Computed values

formula & space group & theory & B$_0$ [GPa] \\
\hline
Pd3InAl2 & P4/mmm & r²SCAN & 152 \\
IrCuZn2 & P4/mmm & r²SCAN & 184 \\
(C$_4$H$_4$N$_2$)(C$_2$I$_2$F$_4$) & P-1 & r2SCAN+rVV10 & 12 \\
Ba-In-Ga-Sn compound BaIn$_2$GaSn & Imm2 & r²SCAN & 42 \\
rubidium calcium zinc fluoride Rb$_3$CaZn$_2$F$_9$ & P-3m1 & r²SCAN & 72 \\
As$_4$Se$_3$ & R-3m & r2SCAN+rVV10 & 39 \\
indium tin selenide In$_2$Sn$_2$Se$_5$ & C2/m & r2SCAN+rVV10 & 28 \\
Nb2Pt3 & Immm & r²SCAN & 252 \\
Nb-Fe-Ga compound Nb$_2$Fe$_3$Ga & P6$_3$/mmc & r²SCAN & 164 \\
BaSnF6 & R-3m & r²SCAN & 57 \\
C26H22CuN4O10 & P-1 & r2SCAN+rVV10 & 14 \\
Pt4Ag5 & Cm & r²SCAN & 159 \\
Gd3Sb5O12 & I-43m & r²SCAN & 68 \\
Ti$_2$CN & R-3m & r²SCAN & 281 \\
Y-Mg-Zn-Al compound Y$_4$MgZnAl$_2$ & R-3m & r²SCAN & 62 \\
P$_3$N$_3$Br$_3$F$_3$ & Cmc2$_1$ & r2SCAN+rVV10 & 11 \\
Mg-Rh-Pt compound MgRhPt$_2$ & P4/mmm & r²SCAN & 204 \\
Ca-Pd-Bi compound CaPdBi$_2$ & Cmcm & r2SCAN+rVV10 & 66 \\
La$_8$As$_3$PSe$_4$ & R-3m & r2SCAN+rVV10 & 74 \\
HfZr2IrAu2Al3 & Amm2 & r²SCAN & 156 \\
cubic double perovskite AlSr$_2$SbO$_6$ & - & r²SCAN & 177 \\
Hf-Ga compound HfGa$_2$ & I4$_1$/amd & r²SCAN & 115 \\
Mg-Pd-Ga compound MgPd$_5$Ga & P4/mmm & r²SCAN & 142 \\
W-Cr compound WCr$_2$ & Fd-3m & r²SCAN & 296 \\
Nb-Pt-Ga compound Nb$_6$PtGa & Pm-3 & r²SCAN & 195 \\
barium rhodium silver antimonide BaRhAgSb$_2$ & P4/nmm & r2SCAN+rVV10 & 78 \\
yttrium ruthenium palladium silicide Y$_2$RuPd$_3$Si$_4$ & P-4m2 & r²SCAN & 151 \\
C$_{12}$H$_{12}$CuN$_4$O$_4$ & C2/c & r2SCAN+rVV10 & 17 \\
Y-Sc-Ir compound Y$_4$ScIr$_5$ & P4/mmm & r²SCAN & 146 \\
Cr-Rh-Pt compound CrRh$_4$Pt$_4$ & I4/mmm & r²SCAN & 250 \\
Nb-W-Al compound Nb$_{12}$WAl$_3$ & Pmmm & r²SCAN & 177 \\
tantalum vanadium oxide TaVO$_5$ & Pnma & r²SCAN & 124 \\